DFT results

chalcopyrite copper gallium diselenide by r2SCAN => computed band gap 0.6 eV; vs observed: band gap = 1.67 eV (chalcopyrite)